Calculated properties

TiTaCo2Al4 (space group Pmm2), -0.75% biaxial strain in the (010) plane by vdW-DF-C09 → mean density of states in a window of roughly ±0.2 eV centred on E_F 0.386 states/eV per atom
rhombohedral yttrium phosphide (Y3P2) (space group R-3m) by WC → mean density of states in a window of roughly ±0.2 eV centred on E_F 0.754 states/eV per atom